First-principles data

We ran transition-state theory on r2SCAN+rVV10 on acetylacetone (enol) adsorbed on clean C54-TiSi$_2$(001) (1.57 nm² cell, gas at 10 Pa) (remark: not checked against measurements; the slab has a lower form) and found that its log10 of the equilibrium fractional coverage by the intact molecule at 250 °C, ignoring reactions is 0.0. We ran transition-state theory on ωB97M-V//r2SCAN+rVV10 on H2 adsorbed on a full inhibitor layer of HCOOH (bound by HCOOH + NH2* → CHO2* + NH3; 4.3 per nm²) on amorphous Si3N4 with 4.3 NH2 and 4.3 NH per nm² (1.16 nm² cell, gas at 10 Pa) (remark: r2SCAN+rVV10 missed its lab check on layers' densities and losses; one patch of a glass that a learned potential made; the slab has a lower form) and found that its log10 of the equilibrium fractional coverage by the intact molecule at 250 °C, ignoring reactions is -7.6. We ran transition-state theory on r2SCAN+rVV10 on bis(ethylcyclopentadienyl)ruthenium adsorbed on a full inhibitor layer of butanal (bound by butanal → C4H7O* + ½ H2; 3.8 per nm²), less one molecule per cell, on clean Ru(0001) (1.57 nm² cell, gas at 10 Pa) (remark: not checked against measurements; the inhibitors move aside, over an unknown barrier; with estimated vibrations) and found that its log10 of the equilibrium fractional coverage by the intact molecule at 250 °C, ignoring reactions is -6.0. We ran transition-state theory on optB88-vdW//r2SCAN+rVV10 on 3-hexyne adsorbed on clean TiN(100) surface (1.16 nm² cell, gas at 10 Pa) (remark: not checked against measurements) and found that its log10 of the equilibrium fractional coverage by the intact molecule at 250 °C, ignoring reactions is -4.7. When bis(ethylcyclopentadienyl)ruthenium adsorbed on a full inhibitor layer of acetylacetone (enol) (bound by Hacac + OH* → C5H7O2* + H2O; 3.3 per nm²) on a-HfO$_2$ with a surface OH coverage of 6.7 per nm² (1.19 nm² cell, gas at 10 Pa) is calculated with transition-state theory on r2SCAN+rVV10 (remark: not checked against measurements; crowded by its periodic images; one patch of a glass that a learned potential made; with estimated vibrations), the log10 of the equilibrium fractional coverage by the intact molecule at 250 °C, ignoring reactions is -7.3. When (cyclopentadienyl)tris(dimethylamido)hafnium adsorbed on a full inhibitor layer of butyl(dimethylamino)dimethylsilane (bound by SiMe2(nBu)(NMe2) + H* → SiC6H15* + C2H7N; 2.1 per nm²) on a-SiO$_2$ with a surface OH coverage of 4.1 per nm² (1.45 nm² cell, gas at 10 Pa) is calculated with transition-state theory on ωB97M-V//r2SCAN+rVV10 (remark: not checked against measurements; one patch of a glass that a learned potential made; the slab has a lower form; with estimated vibrations), the log10 of the equilibrium fractional coverage by the intact molecule at 250 °C, ignoring reactions is -7.3. When Mo(CO)6 adsorbed on a full inhibitor layer of butyl(dimethylamino)dimethylsilane (bound by SiMe2(nBu)(NMe2) → SiC8H20N* + ½ H2; 2.0 per nm²), less one molecule per cell, on bare Mo(110) (1.54 nm² cell, gas at 10 Pa) is calculated with transition-state theory on optB88-vdW//r2SCAN+rVV10 (remark: not checked against measurements; with estimated vibrations), the log10 of the equilibrium fractional coverage by the intact molecule at 250 °C, ignoring reactions is -9.2. When acetic acid adsorbed on hydroxylated monoclinic ZrO$_2$ ($\bar{1}$11) surface with a bridging OH density of 4.5 nm⁻² (1.33 nm² cell, gas at 10 Pa) is calculated with transition-state theory on HSE06-D3(BJ)//r2SCAN+rVV10 (remark: not checked against measurements; includes a rearrangement of the surface), the log10 of the equilibrium fractional coverage by the intact molecule at 250 °C, ignoring reactions is 0.0. When tetrakis(dimethylamido)hafnium adsorbed on AlN(0001), with NH2 on three in four of the top Al atoms and NH3 on the rest (1.00 nm² cell, gas at 10 Pa) is calculated with transition-state theory on HSE06-D3(BJ)//r2SCAN+rVV10 (remark: not checked against measurements; the polar slab has an unscreened field), the log10 of the equilibrium fractional coverage by the intact molecule at 250 °C, ignoring reactions is -9.1. When (dimethylamino)dimethyl(octyl)silane adsorbed on bare W(110) (1.48 nm² cell, gas at 10 Pa) is calculated with transition-state theory on rev-vdW-DF2//r2SCAN+rVV10 (remark: this method missed its lab check on desorption; crowded by its periodic images), the log10 of the equilibrium fractional coverage by the intact molecule at 250 °C, ignoring reactions is 0.0. We ran transition-state theory on rev-vdW-DF2//r2SCAN+rVV10 on HfCl4 adsorbed on a full inhibitor layer of 1-octanethiol (bound by OctSH → C8H17S* + ½ H2; 6.1 per nm²), less one molecule per cell, on clean Cu(111) (1.48 nm² cell, gas at 10 Pa) (remark: not checked against measurements; with estimated vibrations) and found that its log10 of the equilibrium fractional coverage by the intact molecule at 250 °C, ignoring reactions is -8.6. We ran transition-state theory on rev-vdW-DF2//r2SCAN+rVV10 on tricarbonyl(trimethylenemethane)ruthenium adsorbed on a full inhibitor layer of (dimethylamino)trimethylsilane (bound by SiMe3(NMe2) → SiC5H14N* + ½ H2; 0.9 per nm²) on clean NiSi(010) (Pnma setting, b the shortest axis) (1.13 nm² cell, gas at 10 Pa) (remark: not checked against measurements; the slab has a lower form; with estimated vibrations) and found that its log10 of the equilibrium fractional coverage by the intact molecule at 250 °C, ignoring reactions is -7.7. We ran transition-state theory on optB88-vdW//r2SCAN+rVV10 on tetrakis(ethylmethylamido)hafnium adsorbed on amorphous WO$_3$ with an OH density of 4.1 nm⁻², as a model of native W oxide (1.46 nm² cell, gas at 10 Pa) (remark: not checked against measurements; one patch of a glass that a learned potential made) and found that its log10 of the equilibrium fractional coverage by the intact molecule at 250 °C, ignoring reactions is -0.2. When HfCl4 adsorbed on a full inhibitor layer of aniline (bound by aniline + OH* → C6H6N* + H2O; 4.5 per nm²) on amorphous Al2O3 with 7.2 OH per nm² (1.11 nm² cell, gas at 10 Pa) is calculated with transition-state theory on optB88-vdW//r2SCAN+rVV10 (remark: not checked against measurements; one patch of a glass that a learned potential made; the slab has a lower form; with estimated vibrations), the log10 of the equilibrium fractional coverage by the intact molecule at 250 °C, ignoring reactions is -9.1. We ran transition-state theory on rev-vdW-DF2//r2SCAN+rVV10 on bis(ethylcyclopentadienyl)ruthenium adsorbed on a full inhibitor layer of butanal (bound by butanal → C4H7O* + ½ H2; 6.1 per nm²) on clean Co(0001) (1.47 nm² cell, gas at 10 Pa) (remark: not checked against measurements; with estimated vibrations) and found that its log10 of the equilibrium fractional coverage by the intact molecule at 250 °C, ignoring reactions is -10.8. When (dimethylamino)trimethylsilane adsorbed on bare WC(0001), ending in W (0.88 nm² cell, gas at 10 Pa) is calculated with transition-state theory on optB88-vdW//r2SCAN+rVV10 (remark: not checked against measurements; a lower, reacted state exists), the log10 of the equilibrium fractional coverage by the intact molecule at 250 °C, ignoring reactions is -3.9. We ran transition-state theory on r2SCAN+rVV10 on bis(ethylcyclopentadienyl)ruthenium adsorbed on a full inhibitor layer of bis(dimethylamino)dimethylsilane (bound by SiMe2(NMe2)2 + H* → SiC4H12N* + C2H7N; 3.1 per nm²), less one molecule per cell, on amorphous Ta2O5 with 4.7 OH per nm² (1.27 nm² cell, gas at 10 Pa) (remark: not checked against measurements; one patch of a glass that a learned potential made; the slab has a lower form; with estimated vibrations) and found that its log10 of the equilibrium fractional coverage by the intact molecule at 250 °C, ignoring reactions is -7.9. When bis(ethylcyclopentadienyl)ruthenium adsorbed on a full inhibitor layer of (dimethylamino)trimethylsilane (bound by SiMe3(NMe2) + H* → SiC3H9* + C2H7N; 2.5 per nm²) on disordered RuO2 layer on Ru(0001), with 3.8 OH per nm² (a model of ruthenium's native oxide) (1.57 nm² cell, gas at 10 Pa) is calculated with transition-state theory on optB88-vdW//r2SCAN+rVV10 (remark: not checked against measurements; its electronic state is in doubt; one patch of a glass that a learned potential made; with estimated vibrations), the log10 of the equilibrium fractional coverage by the intact molecule at 250 °C, ignoring reactions is -6.1. When bis(ethylcyclopentadienyl)ruthenium adsorbed on amorphous Si$_2$N$_2$O substrate exposing 1.7 NH$_2$, 3.4 OH and 3.4 NH sites per square nanometer (1.18 nm² cell, gas at 10 Pa) is calculated with transition-state theory on ωB97M-V//r2SCAN+rVV10 (remark: not checked against measurements; one patch of a glass that a learned potential made; the slab has a lower form), the log10 of the equilibrium fractional coverage by the intact molecule at 250 °C, ignoring reactions is -4.3. When bis(cyclopentadienyl)dimethylhafnium adsorbed on a-TiO$_2$ with a surface OH coverage of 4.1 per nm² (1.46 nm² cell, gas at 10 Pa) is calculated with transition-state theory on r2SCAN+rVV10 (remark: not checked against measurements; one patch of a glass that a learned potential made), the log10 of the equilibrium fractional coverage by the intact molecule at 250 °C, ignoring reactions is -4.6.